Calculated properties

When an Ir-on-Pt substitution (next to 2 Ga and 10 Pt) in GaPt₈ in I4/mmm (1 in 24) is calculated with r2SCAN+SOC, the density of states within about 0.4 eV of the Fermi level is 0.910 states/eV per atom.
We ran PBEsol on PbS₅Sr₄ in I4/m and found that its static permittivity is 24.9.